Simulation summary

compound, space group, theory, computed electronic band gap [eV]
In2Fe9GeC3, P-3m1, GGA-PBE, 0.00
scandium indium oxide (ScIn3O6), R3, HSE, 3.90